DFT results

[scattering in proportion to the density of states in r2SCAN with spin-orbit coupling] monoclinic Tl2ThTe3 (space group C2/m), temperature: 300, doping: 20: Seebeck coefficient with 10²⁰ electrons per cm³ at 300 K, with scattering in proportion to the density of states = -171 μV/K, Seebeck coefficient with 10²⁰ holes per cm³ at 300 K, with scattering in proportion to the density of states = 16 μV/K
[r²SCAN] dolomite (calcium magnesium carbonate): bulk modulus = 99 GPa; vs experiment: bulk modulus 90.7 GPa (dolomite, powder, K0' = 4, high-pressure X-ray diffraction)